## the reaction Ru(CH2CHCHCH2)(PhEt)* → Ru(CH2CHCHCH)(PhEt)* + H* on Ru(0001) precovered with 3.8 NH per nm², 1.59 nm² cell, PhEt: ethylbenzene
rev-vdW-DF2 results
r(C···H) of the scissile bond in the transition structure: 1.57 Å
absolute value of the transition-state imaginary frequency, frozen slab: 798 cm⁻¹
net charge on the adsorbate at the saddle point (Bader partitioning): -0.76 e
ΔE_ZPE‡ for the forward reaction: -0.24 eV